With HSE06 (relaxed in HSE06), we obtain for substitutional F on the O site in amorphous In-Ga-O (In:Ga = 1:1) (at an O site with original Ga–O bonds of 1.98 and 2.04 Å and In–O bonds of 2.16 and 2.54 Å) (remark: a learned potential made the glass; not checked against measurements; one site in one model) an incorporation energy of ½F2 into the O vacancy (initial charge 0, final charge +1, Fermi energy at the CBM, negative if exothermic) of -4.80 eV and an incorporation energy of ½F2 into the O vacancy (initial charge +2, final charge +1, Fermi energy at the CBM, negative if exothermic) of -5.10 eV.
With r2SCAN-D4/SMD//B3LYP-D4, we obtain for the aqueous cleavage of the Sn-O bond of Sn(OH)3-OSn(OH)2CH3 (a cluster model of a tin-oxo resist) by HF2⁻ (3 further explicit waters, etchant at 1 mol/L, a second alternative to the lowest path found, a path on which the metal first binds the new group) (remark: this method missed its lab check; the metal has fewer neighbors than in many solids, so may react far more easily than its film; the metal may hold too few waters; ωB97M-V's barriers on metals are below measured ones; forms with a further bridge, which can be much lower, were left out) an effective activation Gibbs energy at 25 °C (maximum rise above the lowest preceding minimum, reactants included) of 56.5 kJ/mol.